Simulation summary

Within DFT-r2SCAN, AgCuZr$_{2}$ (Pmma) is found to have a volume-normalized absorption cross section of a small nanosphere in water (400–700 nm) of 12 μm²/μm³ and a volume-normalized absorption cross section of a small nanosphere in water (700–1350 nm) of 4.3 μm²/μm³.
PtCr$_{4}$Mo (F$\bar{4}$3m) was studied in DFT-r2SCAN, where its volume-normalized absorption cross section of a small nanosphere in water (400–700 nm) equals 8.1 μm²/μm³ and its volume-normalized absorption cross section of a small nanosphere in water (700–1350 nm) equals 2.8 μm²/μm³.
Within DFT-r2SCAN, RuLiO$_{4}$ (Cmcm) is found to have a volume-normalized absorption cross section of a small nanosphere in water (400–700 nm) of 2.4 μm²/μm³ and a volume-normalized absorption cross section of a small nanosphere in water (700–1350 nm) of 0.15 μm²/μm³.
Within DFT-r2SCAN, La2RhAg2 (C2/m) is found to have a volume-normalized absorption cross section of a small nanosphere in water (400–700 nm) of 17 μm²/μm³ and a volume-normalized absorption cross section of a small nanosphere in water (700–1350 nm) of 6.4 μm²/μm³.
AlMn$_{2}$Zr$_{3}$ (P4/mmm) was studied in DFT-r2SCAN, where its volume-normalized absorption cross section of a small nanosphere in water (400–700 nm) equals 16 μm²/μm³ and its volume-normalized absorption cross section of a small nanosphere in water (700–1350 nm) equals 3.5 μm²/μm³.
CuNi$_{3}$Ca$_{2}$Si$_{4}$ (P$\bar{4}$m2) was studied in DFT-r2SCAN, where its volume-normalized absorption cross section of a small nanosphere in water (400–700 nm) equals 29 μm²/μm³ and its volume-normalized absorption cross section of a small nanosphere in water (700–1350 nm) equals 5.2 μm²/μm³.
Within DFT-r2SCAN, Bi$_{2}$Pd$_{6}$P (Fm$\bar{3}$m) is found to have a volume-normalized absorption cross section of a small nanosphere in water (400–700 nm) of 15 μm²/μm³ and a volume-normalized absorption cross section of a small nanosphere in water (700–1350 nm) of 4.5 μm²/μm³.
Zn$_{12}$NbHf$_{3}$ (P4/mmm) was studied in DFT-r2SCAN, where its volume-normalized absorption cross section of a small nanosphere in water (400–700 nm) equals 19 μm²/μm³ and its volume-normalized absorption cross section of a small nanosphere in water (700–1350 nm) equals 6.6 μm²/μm³.
PuAc$_{2}$N$_{4}$ (I4/mmm) was studied in DFT-r2SCAN, where its volume-normalized absorption cross section of a small nanosphere in water (400–700 nm) equals 5.4 μm²/μm³ and its volume-normalized absorption cross section of a small nanosphere in water (700–1350 nm) equals 3.6 μm²/μm³.
Ba4Pt3 (I-43d) was studied in DFT-r2SCAN, where its volume-normalized absorption cross section of a small nanosphere in water (400–700 nm) equals 15 μm²/μm³ and its volume-normalized absorption cross section of a small nanosphere in water (700–1350 nm) equals 9.3 μm²/μm³.
NiRhZnAl (F-43m) was studied in DFT-r2SCAN, where its volume-normalized absorption cross section of a small nanosphere in water (400–700 nm) equals 21 μm²/μm³ and its volume-normalized absorption cross section of a small nanosphere in water (700–1350 nm) equals 7.1 μm²/μm³.
Within DFT-r2SCAN, AlRuW (Cmcm) is found to have a volume-normalized absorption cross section of a small nanosphere in water (400–700 nm) of 9.1 μm²/μm³ and a volume-normalized absorption cross section of a small nanosphere in water (700–1350 nm) of 5.2 μm²/μm³.